Compound  Symmetry  System  Theory  Remark  Substitution energy [eV]
HfSnS4  Imma  Bi substituting for Hf, 1 in 4  MACE-MPA-0 (machine-learned potential)  -  4.47
Al4PAs3  P3m1  Se substituting for As (site 2 of 3), 1 in 12  PBEsol  -  0.45
MnCuTlSe2  I-4m2  Al(Mn) center, 1 out of 5  r2SCAN  not the ground state  0.60
PdCa4N2  Cmcm  La(Ca) center (4-fold site), 1 out of 16  r2SCAN  -  -0.91
Fe4CaSb12  Im-3  Ge(Sb) center, 1 out of 24  PBEsol  -  0.57
La2BaO4  Fd-3m  Sr(Ba) center, 1 out of 4  PBEsol  -  0.02
AgCrTiS4  I212121  As substituting for S (next to 1 Ag, 2 Cr and 1 Ti), 1 in 16  LDA  doubtful: it includes the strain energy of another functional's geometry  1.99
bcc V  -  Pd(V) center, 1 out of 32  PET-OMat-S (machine-learned potential)  -  -1.00